derived from harmonic phonons (r2SCAN+U, with PBE+U's Born charges) run on ilmenite-type NiMnO₃ (R3̄) finished: harmonic volumetric heat capacity at 298 K (r2SCAN+U) = 3.13 MJ/(m³·K)
derived from harmonic phonons (r2SCAN+U, with PBE+U's Born charges) run on orthorhombic Li₂NiF₄ (Imma) finished: harmonic volumetric heat capacity at 298 K (r2SCAN+U) = 3.35 MJ/(m³·K)
derived from harmonic phonons (r2SCAN+U, with PBE+U's Born charges) run on manganosite (MnO) finished: harmonic volumetric heat capacity at 298 K (r2SCAN+U) = 3.25 MJ/(m³·K)
derived from harmonic phonons (r2SCAN+U, with PBEsol+U's Born charges) run on Li3MoF6 (R3) finished: harmonic volumetric heat capacity at 298 K (r2SCAN+U) = 3.25 MJ/(m³·K)
r2SCAN+U run on orthorhombic Li₂CrO₃ (Immm) finished: harmonic volumetric heat capacity at 298 K (r2SCAN+U) = 3.77 MJ/(m³·K)
r2SCAN+U run on triclinic Li₄WO₅ (P1̄) finished: harmonic volumetric heat capacity at 298 K (r2SCAN+U) = 3.45 MJ/(m³·K)
derived from harmonic phonons (r2SCAN+U, with PBEsol+U's Born charges) run on monoclinic LiCo₃MoO₅ (C2/c) finished: harmonic volumetric heat capacity at 298 K (r2SCAN+U) = 3.44 MJ/(m³·K)
derived from harmonic phonons (r2SCAN+U, with PBEsol+U's Born charges) run on monoclinic TlMnF₄·H₂O (C2/c) finished: harmonic volumetric heat capacity at 298 K (r2SCAN+U) = 2.39 MJ/(m³·K)
r2SCAN+U run on orthorhombic Li₃Ni₅FeO₉ (Imm2) finished: harmonic volumetric heat capacity at 298 K (r2SCAN+U) = 3.80 MJ/(m³·K)
derived from harmonic phonons (r2SCAN+U, with PBEsol+U's Born charges) run on orthorhombic LiNi₂MnO₄ (Cmmm) finished: harmonic volumetric heat capacity at 298 K (r2SCAN+U) = 3.59 MJ/(m³·K)
derived from harmonic phonons (r2SCAN+U, with PBEsol+U's Born charges) run on orthorhombic Li₃CrF₆ (Pna2₁) finished: harmonic volumetric heat capacity at 298 K (r2SCAN+U) = 3.35 MJ/(m³·K)
derived from harmonic phonons (r2SCAN+U, with PBEsol+U's Born charges) run on monoclinic Li₅Cu₃Co₂O₁₀ (C2/m) finished: harmonic volumetric heat capacity at 298 K (r2SCAN+U) = 3.70 MJ/(m³·K)
derived from harmonic phonons (r2SCAN+U, with PBEsol+U's Born charges) run on inverse trirutile Cr2WO6 (P42/mnm) finished: harmonic volumetric heat capacity at 298 K (r2SCAN+U) = 2.84 MJ/(m³·K)
derived from harmonic phonons (r2SCAN+U, with PBEsol+U's Born charges) run on orthorhombic Li₃CoF₆ (Pna2₁) finished: harmonic volumetric heat capacity at 298 K (r2SCAN+U) = 3.43 MJ/(m³·K)
derived from harmonic phonons (r2SCAN+U, with PBEsol+U's Born charges) run on LiNiO2 (C2/m) finished: harmonic volumetric heat capacity at 298 K (r2SCAN+U) = 3.71 MJ/(m³·K)
derived from harmonic phonons (r2SCAN+U, with PBEsol+U's Born charges) run on rhombohedral Zn₂VPO₆ (R3) finished: harmonic volumetric heat capacity at 298 K (r2SCAN+U) = 3.22 MJ/(m³·K)
derived from harmonic phonons (r2SCAN+U, with PBEsol+U's Born charges) run on Zn2Fe(PO4)2 (P-3) finished: harmonic volumetric heat capacity at 298 K (r2SCAN+U) = 2.33 MJ/(m³·K)
derived from harmonic phonons (r2SCAN+U, with PBEsol+U's Born charges) run on LiZnCrF6 (P42nm) finished: harmonic volumetric heat capacity at 298 K (r2SCAN+U) = 3.14 MJ/(m³·K)
derived from harmonic phonons (r2SCAN+U, with PBE+U's Born charges) run on calcite-type FeBO₃ (R3̄c) finished: harmonic volumetric heat capacity at 298 K (r2SCAN+U) = 2.85 MJ/(m³·K)
derived from harmonic phonons (r2SCAN+U, with PBE+U's Born charges) run on rhombohedral NiMnF₆ (R3̄) finished: harmonic volumetric heat capacity at 298 K (r2SCAN+U) = 2.88 MJ/(m³·K)
derived from harmonic phonons (r2SCAN+U, with PBEsol+U's Born charges) run on orthorhombic FeF₂ (Pbca) finished: harmonic volumetric heat capacity at 298 K (r2SCAN+U) = 3.24 MJ/(m³·K)
derived from harmonic phonons (r2SCAN+U, with PBEsol+U's Born charges) run on tetragonal LiZnCoF₆ (P4₂nm) finished: harmonic volumetric heat capacity at 298 K (r2SCAN+U) = 3.20 MJ/(m³·K)
derived from harmonic phonons (r2SCAN+U, with PBEsol+U's Born charges) run on trigonal Li₃CoF₅ (P3) finished: harmonic volumetric heat capacity at 298 K (r2SCAN+U) = 3.64 MJ/(m³·K)
derived from harmonic phonons (r2SCAN+U, with PBEsol+U's Born charges) run on rhombohedral NiF₃ (R3̄) finished: harmonic volumetric heat capacity at 298 K (r2SCAN+U) = 3.05 MJ/(m³·K)